DFT results

Nb2 O6 Y1 (space group C2/m), (010) surface, film 7.6 angstroms in thickness
functional: DFT (r2SCAN)
mean NN distance: 1.944 Å
separation of the film's two opposite outermost atomic planes: 6.132 Å
minimum atomic pair distance r_min: 1.801 Å

Ag2 Au4 Ca1 (space group I4/mmm), (101) surface, film 4.3 angstroms in thickness
functional: DFT (r2SCAN)
mean NN distance: 2.846 Å
separation of the film's two opposite outermost atomic planes: 2.476 Å
minimum atomic pair distance r_min: 2.783 Å